Simulation summary

1. *N2O → *N2 + *O on Rh(111) predosed with chlorine to 6.0 atoms nm⁻², in-plane cell area 1.01 nm²: r²SCAN+rVV10//rev-vdW-DF2 (remark: not checked against measurements; the slab's lower magnetic state isn't used) energy of reaction with all species adsorbed separately -2.19 eV
2. reaction Ir(C2H4)2(Cp)* + O* → Ir(C2H4)2* + cyclo[CH(O)CHCHCHCH]* on Ir(100): optB88-vdW//rev-vdW-DF2 (remark: this method puts whole depositions too far uphill; a bond is so stretched that an adsorbate may be little more than its pieces) energy of reaction with all species adsorbed separately -3.27 eV